Simulation summary

transition-state theory on rev-vdW-DF2//r2SCAN+rVV10 (no better than guessing on published processes) run on Cu with native oxide, represented by Cu₂O(100) bearing 5.6 bridging OH/nm², compared to SiOCH-like methylated a-SiO₂ bearing 2.8 Si-CH₃/nm² and 1.4 OH/nm², initial uptake of bis(ethylcyclopentadienyl)ruthenium after the inhibitor (dimethylamino)trimethylsilane (100 Pa; a layer with a one-molecule gap in each cell wherever it stays, which leaves SiOCH with none), at 10 Pa precursor (remark: this method missed its lab check on sticking probabilities; first steps on ideal surfaces, not a film's selectivity; one patch of a glass that a learned potential made; the limits are for a further step that takes 1 s or no time; the slab may have a lower form; this approach missed its lab check on selectivity; uptake on SiOCH may be too high; uptake on oxidised Cu is rough) finished: lower limit of log10(uptake rate on oxidized Cu / uptake rate on SiOCH) at 150 °C = 1.3, upper end of the estimated range of log10 of the oxidized Cu to SiOCH uptake rate ratio at 150 °C = 4.3